Simulation summary

DFT-r2SCAN run on Ca2Hf2O7Sr (I4/mmm) finished: E_f = -3.48 eV/atom